Simulation summary

According to r2SCAN on HSE06 geometries, the O$_{C}$–Mg$_{Si}$ pair in 4H-SiC (4H polytype, charge +1, spin 1/2, on the hexagonal site of C and the quasi-cubic site of Si, about C1 symmetry, nucleus: C with 4 Si at 1.88 to 1.90 Å, 2.89 Å from the atom with the most spin, the higher in isotropic coupling's size of 2 such) (remark: in a test radical the isotropic part was over 25% off the all-electron value) has an isotropic HFCC for ¹³C of 16.3 MHz and a dipolar ¹³C hyperfine coupling constant T (A∥ = a$_{iso}$ + 2T) of 6.75 MHz.

At the PBEsol on HSE06 geometries level, the v$_{C}$–Si$_{C}$ pair in cubic diamond (C) (charge 0, spin 1, about D3d symmetry, nucleus: C with 3 C at 1.52 to 1.54 Å and 1 Si at 1.99 Å, with the most spin, mean of 6 alike) shows an isotropic HFCC for ¹³C of 28.4 MHz, a dipolar ¹³C hyperfine coupling constant T (A∥ = a$_{iso}$ + 2T) of 9.92 MHz and a net spin within the atom's Voronoi cell of 0.175 electrons.